Simulation summary

Calculations on monoclinic CuAgNb2O6 (P21) with DFT-r2SCAN yield a directionally averaged hole effective mass (harmonic mean) of 3.215 m0 and a CuNbO3–AgNbO3 mixing energy (P21/c endmembers as reference) of 25.06 meV atom⁻¹.